{"compound": "Si4CSn3", "space_group": "No. 8", "method": "GGA-PBEsol", "cell volume per atom [Å³ per atom]": 22.2}
{"compound": "Sc5In3N8", "space_group": "P4mm", "system": "S substituting for N (site 8 of 8), 3.12% S", "method": "HSE", "computed max. energy gap near EF [eV]": 1.154, "computed HOMO-LUMO gap [eV]": 0.000}
{"compound": "Au2SnBi", "space_group": "Pmmn", "method": "WC", "electronic density of states near the Fermi level (within about 0.2 eV) [states/eV per atom]": 0.407}
{"compound": "GaIn5N5Sb", "space_group": "No. 156", "system": "neutral missing nitrogen atom (v_N) (site 4 of 5), 36-atom cell, from the pure elements", "method": "WC", "remark": "doubtful: it includes the strain energy of another functional's geometry", "energy of formation [eV]": 1.75}
{"compound": "zirconium indium carbide (Zr3InC)", "space_group": "No. 221", "system": "neutral boron interstitial (B_i), 40-atom cell, from the pure elements", "method": "HSE", "remark": "doubtful: it includes the strain energy of another functional's geometry", "energy of formation [eV]": 0.19}
{"compound": "Mn3Ba2As2O2(100) slab", "space_group": "No. 139", "system": "7.8 Å film", "method": "PBEsol+DMFT", "remark": "not the ground state", "long-time d-shell moment in the paramagnet (maximum over sites) [Bohr magnetons]": 4.695, "max. d-shell μ_inst [Bohr magnetons]": 4.726}
{"compound": "ordered Rb0.5Na0.5PbSb0.75As0.25", "space_group": "No. 8", "method": "HSE", "remark": "doubtful", "electron effective mass [m0]": 0.22}
{"compound": "tungstenite (tungsten disulfide)", "space_group": "No. 194", "system": "carbon replacing sulfur (C_S), 1 in 16", "method": "rev-vdW-DF2", "computed HOMO-LUMO gap [eV]": 0.181}
{"compound": "Cr2MnPd9 intermetallic", "space_group": "No. 123", "system": "copper replacing palladium (Cu_Pd) (site 3 of 4), 1 in 36", "method": "r²SCAN", "ΔE_sub [eV]": 0.00}
{"compound": "Pd2CuIn intermetallic", "space_group": "No. 156", "method": "PET-MAD-S 1.6 (machine-learned potential)", "cell volume per atom [Å³ per atom]": 15.9}
{"compound": "CsKIn2Pb2", "space_group": "P4mm", "method": "r²SCAN", "unit-cell edge length a [angstrom]": 4.985, "unit-cell parameter c [angstrom]": 9.300}
{"compound": "Ta4GaTe2Se2S4", "space_group": "Imm2", "method": "DFT-LDA", "computed band gap [eV]": 0.00}
{"compound": "Ta5Rh intermetallic", "space_group": "No. 123", "system": "(110) surface plane, 4.6 Å film", "method": "r2SCAN+D3(BJ)-ATM", "electronic density of states near the Fermi level (within about 0.2 eV) [states/eV per atom]": 1.296}
{"compound": "yttrium silver sulfide (YAgS2)", "space_group": "No. 10", "method": "HSE", "computed max. energy gap near EF [eV]": 2.807, "computed HOMO-LUMO gap [eV]": 2.807}
{"compound": "lutetium titanate", "space_group": "No. 12", "system": "neutral missing oxygen atom (v_O) (3-fold site), 33-atom cell", "method": "DSH", "computed max. energy gap near EF [eV]": 3.910, "computed HOMO-LUMO gap [eV]": 3.310}
{"compound": "ordered Mg0.5Cd0.5S", "space_group": "No. 26", "system": "neutral interstitial cadmium (Cd_i), 32-atom cell, from the pure elements", "method": "LAK", "remark": "doubtful: it includes the strain energy of another functional's geometry", "energy of formation [eV]": 3.27}
{"compound": "yttrium cobalt silicide (YCo2Si2)", "space_group": "No. 139", "system": "(100) surface plane, 7.7 Å film", "method": "GGA-PBEsol", "electronic density of states near the Fermi level (within about 0.2 eV) [states/eV per atom]": 0.805}
{"compound": "rubidium selenide (Rb2Se5)", "space_group": "No. 12", "system": "(010) surface plane, 12.7 Å film", "method": "WC", "EA [eV]": 3.74}
{"compound": "CuGeP2", "space_group": "No. 122", "method": "PET-OMAD-S (machine-learned potential)", "VRH shear modulus G [GPa]": 19.91, "polycrystalline Young's modulus (Hill) [GPa]": 55.66, "C11 [GPa]": 104.0, "C12 [GPa]": 90.00, "C13 [GPa]": 79.72, "C33 [GPa]": 110.9}
{"compound": "YNiIn2", "space_group": "Cmcm", "system": "(001) surface, 10.9 Å film", "method": "GGA-PBEsol", "work function Φ [eV]": 4.12}
{"compound": "Mg3Nb6O11", "space_group": "P-3m1", "system": "W substituting for Nb, 1 in 12", "method": "HSE", "remark": "doubtful: a missing or small moment may come from starting with too little spin, or none", "computed HOMO-LUMO gap [eV]": 0.000}
{"compound": "NiPd3Si2Ge2", "space_group": "No. 6", "method": "PET-OMat-S (machine-learned potential)", "polycrystalline shear wave velocity [km s⁻¹]": 2.481, "elastic-constant Debye temperature TD [K]": 335.3}
{"compound": "lanthanum manganese gallium oxide (La2MnGaO6)", "space_group": "No. 148", "method": "CHGNet 0.3.0 (machine-learned potential)", "Γ-point frequency of the computational cell's topmost phonon branch [cm⁻¹]": 714.9}
{"compound": "ScZrGa4 intermetallic", "space_group": "No. 44", "method": "HISS", "electronic density of states near the Fermi level (within about 0.4 eV) [states/eV per atom]": 0.299}